Simulation summary

## CsKGe2Sb2 [P3m1]
r2SCAN results
E_f: -0.32 eV atom⁻¹